DFT results

According to r2SCAN, As₂C₂Ta₃ [R3̄m] has a net magnetic moment μ of 0.00 μ_B/atom. According to r2SCAN, the (100) facet of C₃OZr₄ [Pm3̄m] has a specific surface energy of 1.57 J/m2. According to r2SCAN, Tb2MgNi9Cu3B3 [R-3m] has an E_form of -0.41 eV atom⁻¹. According to r2SCAN+rVV10, the (112) facet of ordered Sn₀.₁Ge₀.₉ [I4̄m2] has a specific surface energy of 1.16 J/m2. At the r2SCAN+rVV10 level, spinel CdIn₂Se₄ [Fd3̄m] shows a mass per unit volume of 5.92 g/cm³, an energy above the convex hull of competing phases of -21 meV per atom and a cohesive energy per atom of 3.20 eV atom⁻¹. In the lab, CdIn2Se4 (tetragonal pseudocubic, P-42m) shows a density of 5.54 g/cm³. At the r2SCAN level, Ba₂C₁₀LaO₃ [Pmmn] shows an elongation of the Wulff polyhedron of 1.12, a Wulff shape flatness of 6.42, a dominant facet family's share of the equilibrium crystal shape (ECS) area of 71 %, an area-averaged γ of the equilibrium crystal shape (ECS) of 0.65 J/m2 and a formation energy of a 5 nm nanoparticle of -0.997 eV atom⁻¹. At the r2SCAN level, AlFeW₉ [Cmmm] shows an E_form of 0.00 eV atom⁻¹. According to r2SCAN, MgCN2 [R-3m] has a V/N of 10.9 Å^3/atom. According to r2SCAN, K₄O₂₅W₆Zn₅ [R3] has a mass per unit volume of 3.96 g/cm³ and a cohesive energy per atom of 5.35 eV atom⁻¹. At the r2SCAN+rVV10 level, Mg₂N₄SbTm [P2/c] shows a V/N of 11.4 Å^3/atom. According to r2SCAN, Te₂Th [P3̄m1] has a mass per unit volume of 6.38 g/cm³, an energy above the convex hull of competing phases of 19 meV per atom and a cohesive energy per atom of 4.89 eV atom⁻¹. At the HSE06 level, F₆SbTl [R3̄] shows a calculated band gap of 5.69 eV. According to PET-OMat, by classical dynamics at 300 K, CoMnTi [Imma] (temperature: 1600) has an αL(300 K) from MD with a universal MLIP of 11.7 ppm/°C. According to r2SCAN+U, Cs₃Mo₂O₂₄S₆V [C2/m] has a mass per unit volume of 3.52 g/cm³ and an energy above the convex hull of competing phases of 2 meV per atom. At the r2SCAN level, γ-N₃Nb₄ shows a rigidity modulus of 156 GPa and a Young's modulus (Y) of 398 GPa. At the r2SCAN+rVV10 level, ScTe₄Zn₂ [P3̄m1] shows an E_form of -0.71 eV atom⁻¹. At the LDA level, a dilute Cu impurity in Si₃W₅ [P4/nmm] shows an enthalpy of dissolution per Cu atom of 0.97 eV, a Cu dissolution enthalpy under solute-saturated conditions of 0.97 eV, a volume change per Cu solute atom of -0.8 Å^3 and a ΔH_sol(saturation) − ΔH_sol(elemental reference) of 0.00 eV. At the r2SCANh level, SV [P2₁/m] shows a calculated direct gap Eg^dir of 2.01 eV, a mass per unit volume of 4.21 g/cm³ and an energy above the convex hull of competing phases of 94 meV per atom. Experimentally, SV (hexagonal, P63/mmc) has a density of 4.89 g/cm³ (theoretical density). According to r2SCAN+U, O₄Sr₂V [I4/mmm] has a net magnetic moment μ of 0.00 μ_B/atom. At the r2SCANh level, CuO₂Y [P2₁/m] shows an E_form of -2.60 eV atom⁻¹. At the r2SCAN+D4 level, Hf₂Te₁₁ [C2/m] shows a rigidity modulus of 12 GPa and a Young's modulus (Y) of 31 GPa. At the r2SCAN+U+rVV10 level, Co₆Mo₂O₁₇Ta₂ [R32] shows a V/N of 12.1 Å^3/atom. At the r2SCAN level, O₁₄Pd₂Pr₃SmSn₂ [C2/m] shows an E_form of -2.39 eV atom⁻¹. According to r2SCAN, NiS₈W₄ [R3m] has a net magnetic moment μ of 0.00 μ_B/atom.